{"compound": "Cd5HgSSe5", "space_group": "R3", "method": "Stillinger-Weber (force field)", "remark": "without LO-TO splitting", "highest zone-center phonon frequency [cm⁻¹]": 343}
{"compound": "Pb4S3Se", "space_group": "P4/mmm", "method": "r2SCAN", "formation energy [eV per atom]": -0.67}
{"compound": "Al6CuPt2", "space_group": "P-3m1, #164", "method": "PBEsol", "resistivity at 300 K [μΩ cm]": 8.0}
{"compound": "Be3Cd2STe4", "space_group": "R3m, #160", "method": "r2SCAN", "hole mass (harmonic mean over directions) [m_e]": 0.426}
{"compound": "ZnVSrF6", "space_group": "P312, #149", "method": "r2SCAN+D3(BJ)", "largest spin moment on one atom [μB]": 2.426}
{"compound": "IrBa", "space_group": "R-3m, #166", "system": "under an applied pressure of 2 GPa", "method": "PBEsol", "density of states within about 0.2 eV of the Fermi level [states/eV per atom]": 1.224, "mean Fermi velocity [10⁵ m/s]": 2.590, "largest spin moment on one atom [μB]": 0.099}
{"compound": "NiRuW2", "space_group": "I4/mmm, #139", "method": "r2SCAN", "formation energy [eV per atom]": 0.04}
{"compound": "AgIn2AsSe2", "space_group": "I-4m2", "system": "on the lattice of AgIn2PSe2", "method": "HSE12s", "theoretical smallest direct gap [eV]": 0.758}
{"compound": "BaMoS4", "space_group": "I41/a", "method": "HSE06@PBE", "theoretical band gap [eV]": 2.04}
{"compound": "La6As2SbBi3", "space_group": "C2/m, #12", "method": "PBEsol", "lowest optical phonon at the zone centre (negative if imaginary) [cm⁻¹]": 44.47}
{"compound": "Tl3FBr2", "space_group": "Immm, #71", "method": "r2SCAN", "theoretical smallest direct gap [eV]": 2.367}
{"compound": "KH2SI", "space_group": "Pmma, #51", "method": "r2SCAN", "density [g/cm³]": 2.171, "mean distance to the nearest neighbour [Å]": 2.042, "lattice constant a [Å]": 9.400, "lattice constant b [Å]": 4.951, "lattice constant c [Å]": 6.577, "mean distance from the K site to its 10 nearest neighbours [Å]": 3.739}